Calculated properties

crystal & system & functional & remark & short lattice constant of the pseudocubic cell [Å] & middle pseudocubic lattice parameter [Å] & pseudocubic long-axis length [Å] \\
\hline
polar orthorhombic (Pca21) ZrO2 with Sc on 12.5% of the cation sites and compensating vacancies on 3.12% of the O sites & clamped to the polar phase's (001) plane at 0% biaxial strain, in its own lowest orientation, one quasi-random Zr28Sc4O62 cell & r²SCAN & not checked against measurements & 5.074 & 5.114 & 5.251 \\
antipolar o-ZrO2 (Pbca) with 3.12% of cation sites occupied by Sr and 3.12% by Mo & zero stress, one Zr30SrMoO64 special quasirandom structure (SQS) & r²SCAN & not checked against measurements & 5.057 & 5.112 & 5.275 \\
antipolar orthorhombic (Pbca) ZrO2 with Tb on 12.5% of the cation sites and compensating vacancies on 3.12% of the O sites & stress-free, one quasi-random Zr28Tb4O62 cell & r²SCAN & not checked against measurements & 5.101 & 5.163 & 5.291 \\
P21/c-phase ZrO2 with 6.25% of cation sites La, 6.25% of cation sites Sc and 3.12% of O sites vacant to compensate charge & zero stress, one Zr28La2Sc2O62 special quasirandom structure (SQS) & HSE & not checked against measurements & 5.186 & 5.219 & 5.322 \\
t-HfO2 (space group P42/nmc) with 3.12% of the anion sites occupied by Se & Hf32O62Se2 supercell, zero stress & HSE & not checked against measurements; the tetragonal cell is distorted, and is tetragonal only on average & 5.132 & 5.137 & 5.318 \\
polar Pca2₁ orthorhombic Hf0.5Zr0.5O2 & epitaxially strained to the (011) plane of the polar phase at -3% biaxial strain, in its own lowest-energy orientation, single Hf16Zr16O64 SQS & r²SCAN & not checked against measurements & 5.064 & 5.068 & 5.109 \\
Hf0.75Zr0.25O2:Sc (12.5 cat%) in the monoclinic P21/c phase with compensating V_O on 3.12% of sites & zero stress, one Hf21Zr7Sc4O62 special quasirandom structure (SQS) & DFT-LDA & not checked against measurements & 5.077 & 5.127 & 5.223 \\
Pca2₁ ZrO2 with 6.25% Ba on cation sites, compensated by vacancies on 3.12% of O sites & epitaxially strained to the (001) plane of the polar phase at 0% biaxial strain, in its own lowest-energy orientation, single Zr30Ba2O62 SQS & DFT-LDA & not checked against measurements & 5.012 & 5.087 & 5.254 \\
antipolar Pbca ZrO2 co-doped with 6.25% Nb on the cation sublattice and 3.12% N on the anion sublattice & zero stress, one Zr30Nb2O62N2 special quasirandom structure (SQS) & GGA-PBEsol & not checked against measurements & 5.013 & 5.065 & 5.243 \\
Lu:ZrO2 in the antipolar Pbca phase, 6.25 cation% Lu, with compensating V_O on 1.56% of O sites & epitaxially strained to the (111) plane of the polar phase at +2% biaxial strain, in its own lowest-energy orientation, single Zr30Lu2O63 SQS & DFT-LDA & not checked against measurements & 5.046 & 5.095 & 5.248 \\